Formula, Space group, Theory, Net moment [μB per atom]
trigonal Ba1 Hf1 O6 W1, "P312, No. 149", PBE0, 0.0
orthorhombic Hf2 K2 O5, "Pnna, No. 52", DFT-r2SCAN, 0.0
OsTcCl6, P-31m, r2SCAN+rVV10, 0.0
hexagonal F1 N1 Ta1, "P-6m2, No. 187", DFT-r2SCAN, 0.0
orthorhombic Au2 Cs1 F7, "Cmce, No. 64", DFT-r2SCAN, 0.0
orthorhombic Ga1 Ni1 Sn1 Sr6, "Immm, No. 71", DFT-PBE, 0.0
monoclinic Au1 F4 Li1, "P21/c, No. 14", DFT-r2SCAN, 0.0
rhombohedral Bi1 Mg3 Pt1 Rh3, "R-3m, No. 166", DFT-r2SCAN, 0.0
triclinic F2 Ga2 O10 S3, "P1, No. 1", r2SCAN+rVV10, 0.0
hexagonal Cl3 Cs1 Ti1, "P63/mmc, No. 194", DFT-r2SCAN, 0.0
tetragonal Bi1 O8 Ta1 Th1 Ti1, "I-4, No. 82", DFT-r2SCAN, 0.0
orthorhombic Li2 Pt1 S2, "Immm, No. 71", r2SCAN+rVV10, 0.0
rhombohedral F3 N3 S3, "R-3, No. 148", r2SCAN+D4, 0.0
orthorhombic Cu2 H2 S4 Si1, "Fmm2, No. 42", HSEsol, 0.0
rhombohedral B2 Ca5 Pt9, "R-3m, No. 166", DFT-PBE, 0.0
UNi2Si2, I4/mmm, DFT-r2SCAN, 0.0